DFT results

Within r2SCAN+SOC, Sr4SiGeO8 (F222) (+2.25% shear strain between [100] and [001]) is found to have a ΔE vs. the undeformed cell of 0.660 meV per atom and a shear stress τ of 0.606 GPa.